Computed values

ScSeTe (space group P-1) | DFT-PBEsol (remark: doubtful: the gap is so narrow that the bands may be inverted) | mean electron effective mass 0.45 m_e
Se8Sn3V (space group P-3m1) | rev-vdW-DF2 | volume 24.7 Å³/atom
CsAgF4 (cesium tetrafluoroargentate(III)) (space group P4/mmm) | DFT-r2SCAN (remark: doubtful: two programs disagree under PBEsol) | reflectance at 589 nm 20.90 % | refractive index at 589 nm 0.663 | extinction coefficient at 589 nm 0.766
Br5N2P (space group P1) | SCAN+rVV10 | mean electron effective mass 1.48 m_e
Cd6S4SeTe (space group Cm) | r2SCAN50 | calculated smallest direct gap 3.487 eV
FeGa3La4O12 (space group P-1) | DFT-r2SCAN | formation energy -2.91 eV/atom
HgK3P2Rb (space group R3m) | DFT-r2SCAN | mean electron effective mass 0.31 m_e
AlKTe2 (space group P4_2/m) | SOGGA | hole mass (harmonic mean over directions) 0.830 m_e
Hf2PdSi2 (space group C2/m) | DFT-r2SCAN | volume 16.6 Å³/atom
C4Ge5Si7 (space group Pm), uniaxially strained by +2% along [001] | optPBE-vdW | density of states within about 0.4 eV of the Fermi level 0.090 states/eV per atom
PtPd2Al (space group Fmmm), +1% uniaxial strain along [100] | DFT-r2SCAN | longest distance from Pd to its first shell of neighbours 3.061 Å | mean transverse strain -0.464 %
HfZr3O8 (space group I-42m), +1.5% biaxial strain in the (100) plane, other dimensions held | DFT-HSE06 | calculated band gap 5.64 eV
N3Y2Zr (space group P-3m1) | optB86b-vdW | density of states within about 0.2 eV of the Fermi level 0.193 states/eV per atom
YPd6Sb (space group P4/mmm) | DFT-PBEsol | formation energy -0.62 eV/atom
K2NiF4-type Ca2GeO4 (space group I4/mmm), +0.5% uniaxial strain along [110] | DFT-r2SCAN | energy relative to the unstrained cell 0.153 meV/atom | uniaxial stress, positive in tension 1.142 GPa
Al6FeGa2 (space group P-62m), collinear up-up-down state | LDA (VWN) | density of states within about 0.4 eV of the Fermi level 0.353 states/eV per atom | spin polarisation near the Fermi level -0.12 % | largest spin moment on one atom 0.378 μB
C6H3F3 (space group C2/c), under an applied pressure of 1 GPa | r2SCAN+D3(BJ)-ATM | mean electron effective mass 2.69 m_e
MnO6ReSr2 (space group Fm-3m) | LAK (remark: doubtful) | net magnetic moment 0.28 μB/atom; vs measured: MnO6ReSr2 (double perovskite, P21/c): saturation moment per atom = 0.28 μB (4.2 K, at 5 T)
HfSTe7Zr3 (space group P3m1) | optB88-vdW | density of states within about 0.4 eV of the Fermi level 0.315 states/eV per atom
Np (neptunium) (space group P4/nmm) | v2-sregTM | calculated band gap 0.00 eV; vs measured: band gap = 0 eV (β, metallic, no gap)
CdHg4S3Te2 (space group Imm2) | WC (remark: without LO-TO splitting) | highest zone-center phonon frequency 281 cm-1
CoFe2Mn3Ni2 (space group R3m) | DFT-PBEsol (remark: doubtful) | density of states within about 0.2 eV of the Fermi level 1.269 states/eV per atom | spin polarisation near the Fermi level -7.72 % | largest spin moment on one atom 1.411 μB
Fe2Ge3Nb2Sc2Si (space group Cm), (100) plane strained biaxially by +1.5%, remaining dimensions unchanged | PET-MAD-S 1.6 (machine-learned potential) | energy relative to the unstrained cell 6.410 meV/atom | mean in-plane stress, positive in tension 4.157 GPa
Ag3La4Pd (space group Pmm2), (001) plane strained biaxially by +1.5%, remaining dimensions unchanged | vdW-DF2 | calculated band gap 0.00 eV
O5Pr2S2Ti2 (space group I4/mmm) | DFT-PBEsol | lattice constant a 3.817 Å | lattice constant c 22.89 Å | density 5.194 g/cm³ | mean distance to the nearest neighbour 2.168 Å
AsNiZn (space group P4/nmm) | DFT-r2SCAN | density of states within about 0.2 eV of the Fermi level 0.425 states/eV per atom | energy relative to the F-43m structure 8.95 meV/atom
Se5Tl2 (space group C2/m) | OFR2 (remark: doubtful: it includes the strain energy of another functional's geometry) | formation energy -0.18 eV/atom
Cd8Mg (space group I4/mmm) | DFT-PBEsol | density of states within about 0.2 eV of the Fermi level 0.355 states/eV per atom
MnNi12Pt3 (space group P4/mmm) | DFT-r2SCAN | net magnetic moment 0.90 μB/atom
SrCaNI (space group R3m) | DFT-r2SCAN | bulk modulus 50 GPa
Mg2O6WYb (space group R3) | SevenNet-0 (machine-learned potential) | lowest optical phonon at the zone centre (negative if imaginary) 118.6 cm⁻¹
GeNi7 (space group Fm-3m) | rVV10 | net magnetic moment 0.31 μB/atom